DFT results

We ran r²SCAN+rVV10 on Bi$_3$S$_4$ [R$\bar{3}$m] and found that its mean Bi Bader volume is 24.0 Å3 and its mean S Bader volume is 27.8 Å3.
When Ti4C2ON [P2/m] is calculated with DFT (r2SCAN), the mean Ti Bader volume is 7.9 Å3, the mean C Bader volume is 12.2 Å3, the mean O Bader volume is 11.0 Å3 and the mean N Bader volume is 11.9 Å3.
We ran DFT (r2SCAN) on NaLi$_2$Ba$_3$H$_9$ [P$\bar{3}$m1] and found that its mean Na Bader volume is 8.1 Å3, its mean Li Bader volume is 3.4 Å3, its mean Ba Bader volume is 26.4 Å3 and its mean H Bader volume is 12.1 Å3.
We ran DFT (r2SCAN) on Ti$_5$ZnIn$_4$ [P4/mmm] and found that its mean Ti Bader volume is 13.6 Å3, its mean Zn Bader volume is 19.8 Å3 and its mean In Bader volume is 24.0 Å3.
We ran DFT (r2SCAN) on MoGaAl [P1] and found that its mean Mo Bader volume is 20.2 Å3, its mean Ga Bader volume is 16.2 Å3 and its mean Al Bader volume is 9.0 Å3.
When Ti$_4$CAs$_2$P [P$\bar{3}$m1] is calculated with DFT (r2SCAN), the mean Ti Bader volume is 9.4 Å3, the mean C Bader volume is 15.1 Å3, the mean As Bader volume is 22.4 Å3 and the mean P Bader volume is 20.1 Å3.
When C$_{14}$H$_{34}$N$_4$O$_4$ [P$\bar{1}$] is calculated with r²SCAN+rVV10, the mean C Bader volume is 7.4 Å3, the mean H Bader volume is 5.5 Å3, the mean O Bader volume is 16.0 Å3 and the mean N Bader volume is 16.7 Å3.
We ran DFT (r2SCAN) on Ba$_3$Ag$_4$In$_2$ [C2/m] and found that its mean Ba Bader volume is 29.8 Å3, its mean Ag Bader volume is 31.4 Å3 and its mean In Bader volume is 31.0 Å3.
We ran r²SCAN+U on Ag2FeF6 [P42/mnm] and found that its mean Ag Bader volume is 17.4 Å3, its mean Fe Bader volume is 7.2 Å3 and its mean F Bader volume is 14.2 Å3.
When Ba2Au3SnGe4 [P-4m2] is calculated with DFT (r2SCAN), the mean Ba Bader volume is 25.7 Å3, the mean Au Bader volume is 25.9 Å3, the mean Sn Bader volume is 24.6 Å3 and the mean Ge Bader volume is 20.5 Å3.
When Fe$_2$Ni [P$\bar{3}$m1] is calculated with DFT (r2SCAN), the mean Fe Bader volume is 11.2 Å3 and the mean Ni Bader volume is 12.0 Å3.
When Cs$_3$Tm$_2$BiSe$_6$ [C2/m] is calculated with r²SCAN+rVV10, the mean Cs Bader volume is 36.6 Å3, the mean Tm Bader volume is 15.5 Å3, the mean Bi Bader volume is 23.9 Å3 and the mean Se Bader volume is 36.1 Å3.
When GaRhO$_4$ [P2$_1$/c] is calculated with DFT (r2SCAN), the mean Ga Bader volume is 6.9 Å3, the mean Rh Bader volume is 10.2 Å3 and the mean O Bader volume is 11.1 Å3.
When Co$_2$GeAs [P2$_1$/c] is calculated with DFT (r2SCAN), the mean Co Bader volume is 11.1 Å3, the mean Ge Bader volume is 14.3 Å3 and the mean As Bader volume is 15.3 Å3.
When NaPb$_2$IO$_6$ [Fm$\bar{3}$m] is calculated with DFT (r2SCAN), the mean Na Bader volume is 6.8 Å3, the mean Pb Bader volume is 20.9 Å3, the mean I Bader volume is 8.0 Å3 and the mean O Bader volume is 13.3 Å3.
We ran DFT (r2SCAN) on ZnInAlS$_4$ [I$\bar{4}$] and found that its mean Zn Bader volume is 13.2 Å3, its mean In Bader volume is 18.5 Å3, its mean Al Bader volume is 5.3 Å3 and its mean S Bader volume is 30.0 Å3.
We ran DFT (r2SCAN) on NaCo₅S₈ [C2/m, No. 12] and found that its mean Na Bader volume is 10.9 Å3, its mean Co Bader volume is 9.1 Å3 and its mean S Bader volume is 20.6 Å3.
When ScTiGa6 [P4/mmm] is calculated with DFT (r2SCAN), the mean Sc Bader volume is 11.0 Å3, the mean Ti Bader volume is 11.3 Å3 and the mean Ga Bader volume is 17.7 Å3.
When NbI4 [Cmc21] is calculated with r²SCAN+rVV10, the mean Nb Bader volume is 15.0 Å3 and the mean I Bader volume is 41.4 Å3.
When Ag$_2$Au$_9$In [P4/mmm] is calculated with DFT (r2SCAN), the mean Ag Bader volume is 15.2 Å3, the mean Au Bader volume is 18.6 Å3 and the mean In Bader volume is 15.2 Å3.
When Rb3Re2NCl10 [I4/mmm] is calculated with r²SCAN+rVV10, the mean Rb Bader volume is 26.8 Å3, the mean Re Bader volume is 12.4 Å3, the mean N Bader volume is 13.9 Å3 and the mean Cl Bader volume is 30.1 Å3.
When Hf$_2$ZrInN [P4/mmm] is calculated with DFT (r2SCAN), the mean Hf Bader volume is 17.0 Å3, the mean Zr Bader volume is 16.5 Å3, the mean In Bader volume is 27.2 Å3 and the mean N Bader volume is 12.1 Å3.
We ran DFT (r2SCAN) on HfTaCu$_2$Si$_4$ [P4mm] and found that its mean Hf Bader volume is 13.3 Å3, its mean Ta Bader volume is 14.3 Å3, its mean Cu Bader volume is 11.8 Å3 and its mean Si Bader volume is 16.1 Å3.
When CaAuGe [Pnma] is calculated with DFT (r2SCAN), the mean Ca Bader volume is 13.5 Å3, the mean Au Bader volume is 27.5 Å3 and the mean Ge Bader volume is 22.1 Å3.
We ran DFT (r2SCAN) on TiPtIn$_2$ [Cmcm] and found that its mean Ti Bader volume is 12.7 Å3, its mean Pt Bader volume is 25.2 Å3 and its mean In Bader volume is 20.5 Å3.
We ran r²SCAN+rVV10 on Tl$_3$Bi$_2$MnSe$_6$ [C2/m] and found that its mean Tl Bader volume is 29.0 Å3, its mean Bi Bader volume is 23.7 Å3, its mean Mn Bader volume is 12.4 Å3 and its mean Se Bader volume is 30.1 Å3.
When Ba$_2$ScPd$_7$P$_3$ [I$\bar{4}$m2] is calculated with DFT (r2SCAN), the mean Ba Bader volume is 23.0 Å3, the mean Sc Bader volume is 10.3 Å3, the mean Pd Bader volume is 19.4 Å3 and the mean P Bader volume is 18.2 Å3.
When Na$_6$Hf$_2$O$_7$ [P$\bar{1}$] is calculated with DFT (r2SCAN), the mean Na Bader volume is 8.6 Å3, the mean Hf Bader volume is 10.3 Å3 and the mean O Bader volume is 16.9 Å3.
When La$_6$Ni$_2$Ir [P2$_1$/c] is calculated with DFT (r2SCAN), the mean La Bader volume is 30.5 Å3, the mean Ni Bader volume is 28.4 Å3 and the mean Ir Bader volume is 32.0 Å3.
When Ca$_3$Mg$_2$Al$_7$ [R$\bar{3}$m] is calculated with DFT (r2SCAN), the mean Ca Bader volume is 15.2 Å3, the mean Mg Bader volume is 7.9 Å3 and the mean Al Bader volume is 27.9 Å3.
When YFe$_6$Sn$_6$ [Immm] is calculated with DFT (r2SCAN), the mean Y Bader volume is 15.4 Å3, the mean Fe Bader volume is 13.7 Å3 and the mean Sn Bader volume is 21.6 Å3.
We ran DFT (r2SCAN) on LiAlCl$_4$ [P2$_1$/c] and found that its mean Li Bader volume is 3.9 Å3, its mean Al Bader volume is 4.5 Å3 and its mean Cl Bader volume is 34.6 Å3.